Computed values

polar Pca2₁ Hf$_{0.5}$Zr$_{0.5}$O$_2$ containing Ca on 6.25% of cation sites together with compensating O-site vacancies on 3.12% of O sites, (111) film, equibiaxial strain 0%, one SQS realization, cell contents Hf$_{15}$Zr$_{15}$Ca$_2$O$_{62}$ | r²SCAN (remark: not checked against measurements) | one third of the trace of the static dielectric tensor at fixed strain: 23.5 | out-of-plane static dielectric constant at fixed strain: 23.9 | ε$_∞$ (mean): 4.73 | low-frequency dielectric constant along [100], the long axis, at constant strain: 20.5 | ε$_{22}$^S (static): 24.2 | static dielectric tensor component ε$_{33}$ at fixed strain, with 3 along the polar axis c: 25.8
ZrO$_2$ in the tetragonal P42/nmc structure with Zn replacing 6.25% of the cations, charge-balanced by vacancies on 3.12% of the O sites, 0 GPa, Zr$_{30}$Zn$_2$O$_{62}$ quasirandom supercell, single configuration | GGA-PBEsol (remark: the same calculation in r2SCAN+rVV10 missed its lab check) | one third of the trace of the static dielectric tensor at fixed strain: 43.0 | smallest principal component of the clamped static dielectric tensor: 21.8 | second-largest principal static permittivity at constant strain: 51.5 | largest principal static dielectric constant at fixed strain: 55.7
anatase TiO$_2$:Ge (1 Ge_Ti per 16 f.u.), stress-free, space group P-4m2, the ideal anatase cell's axes a ≤ b, single domain at 0 K and fixed strain | r2SCAN+rVV10 with PBEsol's Born charges and ε∞ (remark: this method missed its lab check) | orientationally averaged static dielectric constant: 41.7 | static dielectric constant along a: 49.7 | static dielectric tensor component ε$_{bb}$: 49.7 | static relative permittivity along the c axis: 25.8
polar orthorhombic HfO$_2$ doped with 6.25% Al (cation-site basis) with both compensating (1.56%) and uncompensated (3.12%) vacancies on the O sites, 0 GPa, Hf$_{30}$Al$_2$O$_{61}$ quasirandom supercell, single configuration | HSE06 (remark: not checked against measurements) | one third of the trace of the static dielectric tensor at fixed strain: 21.0 | ε$_∞$ (mean): 4.62 | low-frequency dielectric constant along [100], the long axis, at constant strain: 18.5 | ε$_{22}$^S (static): 22.5 | static dielectric tensor component ε$_{33}$ at fixed strain, with 3 along the polar axis c: 22.0
monoclinic HfO$_2$, space group P21/c, with C substituted on 3.12% of the cation sublattice, 0 GPa, Hf$_{31}$CO$_{64}$ quasirandom supercell, single configuration | GGA-PBEsol | one third of the trace of the static dielectric tensor at fixed strain: 17.5 | smallest principal component of the clamped static dielectric tensor: 15.0 | second-largest principal static permittivity at constant strain: 18.2 | largest principal static dielectric constant at fixed strain: 19.4
(110) SrTiO$_3$/LaScO$_3$ perovskite SL, 1 and 1 cation planes in turn, stress-free, space group P21, pseudocubic axes a ≤ b, single domain at 0 K and fixed strain | LDA (remark: the same calculation in r2SCAN+rVV10 missed its lab check; the cell is polar, so this may be a frozen ferroelectric's response; omits the quantum motion that keeps real SrTiO3 non-polar) | orientationally averaged static dielectric constant: 47.3 | out-of-plane ε$_s$: 52.2 | static dielectric constant along a: 40.8 | static dielectric tensor component ε$_{bb}$: 43.1 | static relative permittivity along the c axis: 58.0
monoclinic P21/c Hf$_{0.5}$Zr$_{0.5}$O$_2$ with 12.5% cation-site Er doping and 3.12% of O sites vacant for charge compensation, 0 GPa, Hf$_{14}$Zr$_{14}$Er$_4$O$_{62}$ quasirandom supercell, single configuration | LDA | one third of the trace of the static dielectric tensor at fixed strain: 18.0 | smallest principal component of the clamped static dielectric tensor: 15.5 | second-largest principal static permittivity at constant strain: 18.3 | largest principal static dielectric constant at fixed strain: 20.1
rutile TiO2 with 1 Zr for Ti in 8 formula units, (110) film clamped to the lattice of RuO2, space group P1, the ideal rutile cell's axes a ≤ b, single domain at 0 K and fixed strain | r2SCAN+rVV10 with PBEsol's Born charges and ε∞ (remark: this method missed its lab check; a very soft mode makes the permittivity uncertain normal to the film; functionals give different space groups; for one orientation of the dopants; the cell is polar, so this may be a frozen ferroelectric's response; undoped rutile TiO2 comes out much too soft) | orientationally averaged static dielectric constant: 630 | total (electronic + ionic) out-of-plane dielectric constant: 276 | static dielectric constant along a: 238 | static dielectric tensor component ε$_{bb}$: 286 | static relative permittivity along the c axis: 1360
polar orthorhombic (Pca21) ZrO2 with Er on 6.25% of the cation sites and compensating vacancies on 1.56% of the O sites, (001) film at 0% biaxial strain, one quasi-random Zr30Er2O63 cell | GGA-PBEsol (remark: not checked against measurements) | one third of the trace of the static dielectric tensor at fixed strain: 26.4 | out-of-plane static dielectric constant at fixed strain: 28.7 | ε$_∞$ (mean): 5.42 | low-frequency dielectric constant along [100], the long axis, at constant strain: 22.3 | ε$_{22}$^S (static): 28.2 | static dielectric tensor component ε$_{33}$ at fixed strain, with 3 along the polar axis c: 28.7
perovskite modification of SrGeO$_3$, sp. gr. I4/mcm, zero-stress lattice held fixed, one domain at 0 K, pseudocubic a, b, c from shortest to longest | LDA (remark: its symmetry isn't settled; the gap is narrow, which makes responses unsure) | orientationally averaged static dielectric constant: 20.0 | static dielectric constant along a: 19.8 | static dielectric tensor component ε$_{bb}$: 19.8 | static relative permittivity along the c axis: 20.5
Al-substituted rutile TiO$_2$ (8-f.u. supercell, 2 Al_Ti, 1 oxygen vacancy), lowest-energy configuration found, (101) film under -1% biaxial strain, space group P1, ideal rutile axes, single domain, 0 K, constant strain | r2SCAN+rVV10 with PBEsol's Born charges and ε∞ (remark: this method missed its lab check; undoped rutile TiO2 comes out much too soft) | orientationally averaged static dielectric constant: 41.5 | total (electronic + ionic) out-of-plane dielectric constant: 57.8 | static dielectric constant along a: 30.9 | static dielectric tensor component ε$_{bb}$: 30.5 | static relative permittivity along the c axis: 63.0
P42/nmc Hf$_{0.25}$Zr$_{0.75}$O$_2$ containing 3.12% uncompensated V_O per O site, 0 GPa, Zr$_{24}$Hf$_8$O$_{62}$ quasirandom supercell, single configuration | GGA-PBEsol (remark: the same calculation in r2SCAN+rVV10 missed its lab check) | one third of the trace of the static dielectric tensor at fixed strain: 56.9 | smallest principal component of the clamped static dielectric tensor: 19.7 | second-largest principal static permittivity at constant strain: 74.9 | largest principal static dielectric constant at fixed strain: 76.2
tetragonal (P42/nmc) ZrO2 with uncompensated vacancies on 3.12% of the O sites, stress-free, Zr32O62 cell | LDA (remark: the same calculation in r2SCAN+rVV10 missed its lab check) | one third of the trace of the static dielectric tensor at fixed strain: 41.1 | smallest principal component of the clamped static dielectric tensor: 20.6 | second-largest principal static permittivity at constant strain: 50.2 | largest principal static dielectric constant at fixed strain: 52.5
monoclinic P21/c ZrO$_2$ with 3.12% cation-site Ba doping and 1.56% of O sites vacant for charge compensation, lattice-matched to the polar phase's (111) plane under +3% biaxial strain, own minimum-energy orientation, cation disorder from a single Zr$_{31}$BaO$_{63}$ SQS | GGA-PBEsol (remark: not checked against measurements) | one third of the trace of the static dielectric tensor at fixed strain: 22.5 | static ε$_{zz}$ at fixed strain, z along the film normal, the long axis at about 55° and the twofold axis at about 55° to z, and z within the obtuse angle: 23.0 | ε$_∞$ (mean): 5.41 | smallest principal component of the clamped static dielectric tensor: 18.4 | second-largest principal static permittivity at constant strain: 23.7 | largest principal static dielectric constant at fixed strain: 25.4
rutile TiO2, (100) film at -3% biaxial strain, space group Pnnm, the ideal rutile cell's axes, single domain at 0 K and fixed strain | GGA-PBEsol (remark: the same calculation in r2SCAN+rVV10 missed its lab check; undoped rutile TiO2 comes out much too soft) | orientationally averaged static dielectric constant: 208 | total (electronic + ionic) out-of-plane dielectric constant: 273 | static dielectric constant along a: 273 | static dielectric tensor component ε$_{bb}$: 123 | static relative permittivity along the c axis: 229
HfO$_2$ in the polar orthorhombic Pca2_1 structure with Al replacing 6.25% and Ce replacing 3.12% of the cations, charge-balanced by vacancies on 1.56% of the O sites, 0 GPa, Hf$_{29}$Al$_2$CeO$_{63}$ quasirandom supercell, single configuration | HSE06 | one third of the trace of the static dielectric tensor at fixed strain: 22.4 | low-frequency dielectric constant along [100], the long axis, at constant strain: 19.0 | ε$_{22}$^S (static): 24.0 | static dielectric tensor component ε$_{33}$ at fixed strain, with 3 along the polar axis c: 24.3